DFT results

Crystal  Case  Functional  Remark  Result
dissociation of adsorbed CH3CCH2 into CH2CCH2* and H* on Al-terminated θ-CuAl2(001)  -  rev-vdW-DF2  -  breaking C-H bond distance at the TS 1.70 Å; TS imaginary mode frequency with a frozen slab (absolute value) 857 cm⁻¹; net Bader charge of the adsorbate at the transition state -2.19 e; ZPE(TS) − ZPE(reactant state) -0.15 eV
a single Rh adatom at an A step (with a square microfacet), with Co in every second site of its edge, of Rh(111)  -  transition-state theory on RPBE with PBEsol's prefactor  the same calculation in r2SCAN+rVV10 missed its lab check on barriers; the added element's arrangement is assumed  hopping rate per path for step descent at 25 °C 700 s⁻¹; hopping rate per path for step descent at 100 °C 55000 s⁻¹; hopping rate per path for step descent at 250 °C 7.9e+06 s⁻¹; hopping rate per path for step descent at 400 °C 1.2e+08 s⁻¹
thermal ALD of Ru on Ru(0001) using Ru(p-cymene)(CHD) and HCOOH  doses: 10 Pa for 2 s then 100 Pa for 10 s, with 5 s purges, chd: 1,3-cyclohexadiene, cymene: p-cymene  a mean-field microkinetic model on r²SCAN+rVV10//rev-vdW-DF2 (worse than guessing on published processes)  this model missed its lab check; the model has no sink for the precursor's carbon, so any that stays limits growth; no growth of Ru, with solid C favoured; that may be false, as this functional puts deposition too far uphill; not yet steady  net per-cycle Ru growth at 100 °C 0.049 atoms/nm²
hydroxylated (-111)-oriented monoclinic HfO2 surface with 2.3 × 10¹⁴ terminal and 2.3 × 10¹⁴ bridging OH per cm²  band of the skeletal bend at CH bonded to two C (mixed with the C-C stretch of CH bonded to two C; bend of CH bonded to two C; the highest in wavenumber of 3 such; one mode per cell) at the reacting site after the step OH* + aniline → NHPh* + H2O, in-plane cell area of 1.3 nm²  r²SCAN+rVV10  not checked against measurements; the product may have lower forms  integrated IR absorption intensity per cell, polarised along the surface normal 4.2 km/mol
formation of the HfCl3⁺/CF3⁻ ion pair in electron collisions with free Hf(CF3)Cl3 molecules  -  r²SCAN-D4//ωB97X-D3(BJ)  not checked against measurements  Eth (thermochemical, 0 K) 9.26 eV
TaNF4 adsorbed on the nitrogen-terminated (10-11) face of epsilon-phase TaN  -  rev-vdW-DF2  -  nearest surface N distance from adsorbate Ta 2.15 Å; shortest tantalum-tantalum bond from adsorbate to surface 2.99 Å; nearest surface Ta distance from adsorbate F 2.06 Å; nearest surface Ta distance from adsorbate N 2.01 Å; longest tantalum-fluorine bond length in the adsorbate 2.28 Å; d_Ta–N of the adsorbed species 1.89 Å
amorphous InGaZnO4 with a low mass density of 5.24 g cm⁻³  O atom (bonded to 2 Ga and 1 Zn; 2.99 Å from the defect) at an O vacancy (charge +2; the missing O was bonded to 2 In and 2 Zn; nearest metals In at 2.0 Å, Zn at 2.2 Å, Zn at 2.3 Å, Ga at 3.4 Å and Ga at 3.8 Å)  LAK on r²SCAN geometries  such values missed their lab check; a learned potential made the glass; includes a lasting rearrangement of the glass  ¹⁷O NMR quadrupolar coupling parameter C_Q 3.79 MHz
isolated neutral Xe–Xe diatomic system  lowest electronic state found, relative to the separated-atom limit  scalar-relativistic Hartree-Fock  the same calculation in r2SCAN missed its lab check on noble gases' repulsion below 80 eV  two-body interaction energy at 0.35 Å separation 10381.2 eV; two-body interaction energy at 0.4 Å separation 7259.1 eV; two-body interaction energy at 0.45 Å separation 5215.2 eV; two-body interaction energy at 0.5 Å separation 3842.2 eV; two-body interaction energy at 0.6 Å separation 2143.1 eV; two-body interaction energy at 0.7 Å separation 1308.3 eV
reaction ReO3(OH)(g) + e⁻ → ReO2(OH)⁻(g) + O(g)  -  ωB97M-V//ωB97X-D3(BJ)  not checked against measurements  Eth (thermochemical, 0 K) 3.75 eV
MgO:Ca (rock salt, 8 Ca_Mg in 16 f.u.)  single SQS realization, relaxed to zero stress then held at constant strain, P1 symmetry, a ≤ b ≤ c in the pseudocubic frame, monodomain state at 0 K  r²SCAN+rVV10 with PBEsol's Born charges and ε∞  not checked against measurements; r2SCAN+rVV10 misses the rise in permittivity seen in real (Be,Mg)O films  ΔD/(ε0 ΔE) along a between E = ±1 MV/cm 31.3; electric-field-induced polarisation at 1 MV/cm along the stiffer of the ±a directions 2.23 μC cm⁻²; volumetric energy density on charging to 1 MV cm⁻¹ in the dielectrically stiffer sense along a 1.02 J/cm³; induced polarization along the a axis at 1 MV/cm for the softer field polarity 3.13 μC cm⁻²; a-axis stored energy density U at 1 MV/cm for the softer polarity 1.53 J/cm³
a-Si3N4 with 4.3 F/nm² and 4.3 NH/nm²  reaction Ru(tmm)(CO)3 → RuC7H6O3* (in which the surface's Si-N bond parts; Ru(tmm)(CO)3 = tricarbonyl(trimethylenemethane)ruthenium), 1.16 nm² periodic slab, gas held at 10 Pa  transition-state theory on HSE06-D3(BJ)//r²SCAN+rVV10  r2SCAN+rVV10 missed its lab check on sticking probabilities; its edge-sharing tetrahedra may be unusually reactive; one patch of a glass that a learned potential made; the slab has a lower form; with estimated vibrations  base-10 logarithm of the unimolecular rate constant from the adsorbed state in s⁻¹ at 250 °C -7.0
GaN  V(Ga), charge -1, spin 1, about Cs symmetry, nucleus: Ga with 4 N at 1.92 to 1.95 Å, 1.93 Å from the atom with the most spin, mean of 2 alike  PBEsol on HSE06 geometries  the isotropic part lacks core polarization  isotropic hyperfine parameter a(⁶⁹Ga) -39.2 MHz; dipolar hyperfine coupling T(⁶⁹Ga) (A∥ = A_iso + 2T) 1.55 MHz
hydrogen-free silicon oxycarbide glass with 9 atomic percent carbon (simulated as Si42C10O64)  reaction Si-C + NH3 → Si-NH2 + H-C of one molecule with one Si-C bond, average of 3 typical bonds  r²SCAN+rVV10  barely checked against measurements; the glass is a bond-switching model; probably about 0.2 eV too low, to judge by coupled cluster on molecules  relative TS energy ΔETS (w.r.t. the gas-phase reactant and guest-free glass) 3.22 eV
a-Ga-Zn-O (cation ratio Ga:Zn = 2:1)  Zn atom (bonded to 4 O; 2.54 Å from the defect) at interstitial H (charge +1; as a hydroxyl; nearest metals Zn at 2.2 Å, Zn at 2.4 Å, Zn at 2.5 Å, Ga at 2.7 Å and Zn at 2.9 Å)  r2SCAN  not checked against measurements; a learned potential made the glass; without the cell's charged background, about 0.2 eV higher per unit of positive charge; with the core hole its sign may differ  Zn 1s binding energy shift in the initial-state approximation, relative to the Zn mean in the pristine film 0.20 eV; initial-state Zn 1s core-level shift (CLS) from the same atom's binding energy in the pristine structure 0.62 eV
N dangling bond (backed by two Si) near the interface of SiO2 on Si3N4 (model 2)  z = 2.7 Å into amorphous Si3N4, with z = 0 at interface 2  HSE06  one site in one model; shallow levels aren't counted; the defect moves or rebonds away from this site; probably a metastable form  q(EF = E_VBM), a-Si3N4 1 e; thermodynamically stable charge state for EF at the a-Si3N4 CBM -1 e
the gas-phase abstraction Ru(cymene)(tmm) + H → Ru(cyclo[C(CH(CH2)(CH3))CHCHC(CH3)CHCH])(tmm) + H2  cymene: p-cymene, tmm: trimethylenemethane  PW6B95-D3(BJ)//ωB97X-D3(BJ)  the same calculation in ωB97M-V missed its lab check on activation energies  H(TS) − H(separated reactants) at 298 K on the doublet (S = 1/2) surface 29.2 kJ mol⁻¹
Al-terminated Al3Ti(110) slab with adsorbed cyclo[CH2CH2CH2CH2CH2CH]  -  r²SCAN+rVV10//rev-vdW-DF2  the same calculation in rev-vdW-DF2 missed its lab check  formation energy relative to CH4(g) and H2(g) 4.75 eV
gaseous Se(NH2)(OiPr)  name: amido(isopropoxo)selenium  ωB97M-V//ωB97X-D3(BJ)  not checked against measurements  ionization energy without geometry relaxation 8.60 eV; electron affinity (adiabatic) 0.29 eV; first VDE of the corresponding monoanion 2.27 eV
interstitial N atom at the coincidence interface formed by the RuAl(110) and Ti(0001) surfaces  interfacial solute density of one atom per 1.26 nm², 10:18 surface cells in coincidence at 5.3°, titanium layer strained by -2.2% and -4.2%  r2SCAN  not checked against measurements; an idealized interface, with no sites tried inside the Ti; the conductor would break within itself first  free-surface segregation energy from an interstitial site in bulk RuAl (negative if bound) (solute on the Ti fracture surface) -3.31 eV
Cu(111)/Ta(110)/Cu(111) heterostructure (fcc/bcc/fcc, 2 atomic planes of Ta)  lowest layer named first, shared in-plane supercell holding 14:10:14 surface cells, peak strain 2.1%, angle between close-packed rows across the lower interface 9°, across the upper 9°, metal on the two sides in twinned orientations  r2SCAN  an idealized interface  out-of-plane separation Δz between adjacent Ta and lower Cu layers 2.32 Å; smallest nearest-neighbour Cu–Ta separation between the lower copper crystal and the tantalum 2.53 Å
CH3C(CH)CH/Al3Sc(111) with mixed Al/Sc termination  -  optB88-vdW//rev-vdW-DF2  the same calculation in rev-vdW-DF2 missed its lab check  formation energy relative to CH4(g) and H2(g) 3.02 eV
HfF4 on O-terminated TiN(111), with a full O layer occupying the next N layer's sites  intact molecule, surface coverage 1.08 nm^-2  r²SCAN+rVV10  partly dissociated, with a bond stretched by over 18%; an idealized termination; at best metastable, as a reacted form is lower in r2SCAN+rVV10; a bond of the surface opens  adsorbate charge state from Bader charge analysis (net charge, electron gain negative) -0.01 e; work function shift upon adsorption 0.07 eV
a-In–Ga–Zn–O with cation ratio In:Ga:Zn = 1:3:2  O atom (bonded to 3 Ga; 2.72 Å from the defect) at an O vacancy holding two H (charge 0; as two H on metals; the missing O was bonded to 2 Ga and 1 Zn; nearest metals Ga at 1.7 Å, Zn at 2.0 Å, Ga at 2.0 Å, Ga at 3.1 Å and In at 3.4 Å)  HSE06 on r²SCAN geometries  such values missed their lab check; a learned potential made the glass  ¹⁷O NMR quadrupolar coupling parameter C_Q 5.81 MHz
lone Ni atom on free-standing graphene with a 4-vacancy cluster comprising one C site and its three adjacent sites  -  rev-vdW-DF2 on r²SCAN+rVV10 geometries  the same calculation in r2SCAN+rVV10 missed its lab check  −ΔE_ads at the most stable site, relative to the free atom 4.27 eV; energy at the global minimum site vs. adatom on the pristine sheet -2.76 eV